Computed values

When hexagonal zirconium(II) oxide is calculated with WC, the mean density of states in a window of roughly ±0.4 eV centred on EF is 0.101 states/eV per atom.
When Ag1 Au1 Cd2 (Fm3̄m, cubic) is calculated with AM05, the mean density of states in a window of roughly ±0.4 eV centred on EF is 0.233 states/eV per atom.
When TaNbW2O8 (Cmm2) is calculated with WC, the mean density of states in a window of roughly ±0.4 eV centred on EF is 0.380 states/eV per atom.
When B2 AlCo (Pm3̄m, cubic) is calculated with GGA-PBE, the mean density of states in a window of roughly ±0.4 eV centred on EF is 0.452 states/eV per atom.
When C1 Hf1 N1 Nb1 (R3m, rhombohedral) is calculated with GGA-PBE, the mean density of states in a window of roughly ±0.4 eV centred on EF is 0.319 states/eV per atom.
We ran rev-vdW-DF2 on a bromine dopant on a selenium site (site 2 of 3) in Pt1 Se1 Te1 (Cm, monoclinic) (1 of 9 replaced) and found that its mean density of states in a window of roughly ±0.4 eV centred on EF is 0.381 states/eV per atom.
When a phosphorus dopant on a selenium site (site 1 of 3) in Pt1 S1 Se3 Sn1 (P3m1, trigonal) (1 of 12 replaced) is calculated with optB88-vdW, the mean density of states in a window of roughly ±0.4 eV centred on EF is 0.225 states/eV per atom.
When Sb substituting for Te (next to 3 Ta) in TaWTe4 (P-6m2) (25% Sb) is calculated with r²SCAN (remark: doubtful: the average over energy may be far from the value at the Fermi level itself, and can even change the other way), the mean density of states in a window of roughly ±0.4 eV centred on EF is 0.378 states/eV per atom.
We ran LAK on As3 Nb2 P1 Ta2 (P1, triclinic) and found that its mean density of states in a window of roughly ±0.4 eV centred on EF is 0.190 states/eV per atom.
We ran DFT-LDA on Ge2 Si2 Ta1 W1 (Amm2, orthorhombic) and found that its mean density of states in a window of roughly ±0.4 eV centred on EF is 0.275 states/eV per atom.
We ran GGA-PBEsol on a silicon dopant on a gallium site in Cl6 Ga1 Li1 Pd1 (P3̄1c, trigonal) (1 of 4 replaced) and found that its mean density of states in a window of roughly ±0.4 eV centred on EF is 0.479 states/eV per atom.
When Ga2 Ge1 Pt6 (P6̄, hexagonal) is calculated with SCAN, the mean density of states in a window of roughly ±0.4 eV centred on EF is 0.432 states/eV per atom.
When a neutral silver antisite on the copper site in Ag1 Al1 Cu1 (P3m1, trigonal) (cell size N_atoms = 27) is calculated with PBE+D3(BJ), the mean density of states in a window of roughly ±0.4 eV centred on EF is 0.310 states/eV per atom.
When Ni substituting for Co in Fe3Co (R-3m) (20% Ni) is calculated with DFT-LDA, the mean density of states in a window of roughly ±0.4 eV centred on EF is 0.950 states/eV per atom, the spin polarization near the Fermi level is -13.82 %, the M_tot per cell is 43.18 Bohr magnetons and the highest spin magnetic moment among all atomic sites is 2.379 Bohr magnetons.
We ran GGA-PBE on HfTiTaNbB8 (Pmmm) and found that its mean density of states in a window of roughly ±0.4 eV centred on EF is 0.251 states/eV per atom.
We ran r²SCAN on Ag5 Cu1 Sn2 (Pm, monoclinic) and found that its mean density of states in a window of roughly ±0.4 eV centred on EF is 0.246 states/eV per atom.
When a phosphorus dopant on a tellurium site (site 4 of 4) in Mo1 Te4 W1 (P2₁/m, monoclinic) (doped with 3.12% phosphorus) is calculated with r2SCAN+D3(BJ), the mean density of states in a window of roughly ±0.4 eV centred on EF is 0.282 states/eV per atom.
We ran RPBE on Ir1 O4 Rh1 (Cmmm, orthorhombic) and found that its mean density of states in a window of roughly ±0.4 eV centred on EF is 0.523 states/eV per atom.
We ran GGA-PBE on Ta substituting for Nb in a sheet of NbSSe (under +1% of biaxial strain in its plane, 25% Ta) (remark: doubtful) and found that its mean density of states in a window of roughly ±0.4 eV centred on EF is 0.646 states/eV per atom.
We ran r²SCAN on a neutral native zinc interstitial in Sc1 Si1 Zn1 (P6̄m2, hexagonal) (cell size N_atoms = 36) and found that its mean density of states in a window of roughly ±0.4 eV centred on EF is 0.398 states/eV per atom.
When a vanadium dopant on a molybdenum site in Al12 Mo2 Nb1 Ta1 (Pmmm, orthorhombic) (1 of 4 replaced) is calculated with r²SCAN (remark: doubtful: the cells may differ in a second way, such as a distortion that only some of them made, so their differences needn't come from the stated change), the mean density of states in a window of roughly ±0.4 eV centred on EF is 0.301 states/eV per atom.
We ran GGA-PBEsol on a zinc dopant on a platinum site in L12 PtAu₃ (1 of 8 replaced) and found that its mean density of states in a window of roughly ±0.4 eV centred on EF is 0.361 states/eV per atom.
We ran GGA-PBE on a gallium dopant on a germanium site (site 4 of 4) in C1 Ge4 Si1 (P3m1, trigonal) (1 of 16 replaced) and found that its mean density of states in a window of roughly ±0.4 eV centred on EF is 0.144 states/eV per atom.
We ran GGA-PBEsol on Li1 S6 Ti3 (P3̄m1, trigonal) and found that its mean density of states in a window of roughly ±0.4 eV centred on EF is 0.346 states/eV per atom.
We ran GGA-PBE on cubic scandium(III) nitride and found that its mean density of states in a window of roughly ±0.4 eV centred on EF is 0.034 states/eV per atom.
When a neutral hafnium monovacancy in Co1 Cu1 Hf2 (P4/mmm, tetragonal) (cell size N_atoms = 32) is calculated with GGA-PBEsol, the mean density of states in a window of roughly ±0.4 eV centred on EF is 0.798 states/eV per atom.
We ran WC on an indium dopant on a palladium site in Ge1 Pd2 Pt2 Sn1 (Pmmm, orthorhombic) (doped with 25% indium) and found that its mean density of states in a window of roughly ±0.4 eV centred on EF is 0.383 states/eV per atom.
We ran GGA-PBEsol on a lead dopant on a platinum site (next to 5 Ge, 4 Ni and 1 Si) in Ge3 Ni2 Pt2 Si1 (Pm, monoclinic) (1 of 8 replaced) and found that its mean density of states in a window of roughly ±0.4 eV centred on EF is 0.386 states/eV per atom.
We ran r²SCAN on Sn substituting for Mo (site 3 of 5) in WMo7N8 (Pmm2) (1 in 14) and found that its mean density of states in a window of roughly ±0.4 eV centred on EF is 0.374 states/eV per atom.
When C2 Mo1 Si1 (P6₃mc, hexagonal) is calculated with GGA-PBE, the mean density of states in a window of roughly ±0.4 eV centred on EF is 0.463 states/eV per atom.
We ran DFT-LDA on Ge1 Ni4 Si3 (R3, rhombohedral) and found that its mean density of states in a window of roughly ±0.4 eV centred on EF is 0.383 states/eV per atom.
When a neutral Mo vacancy in WTiMo2Te8 (Cm) (24-atom cell) is calculated with rVV10, the mean density of states in a window of roughly ±0.4 eV centred on EF is 0.650 states/eV per atom.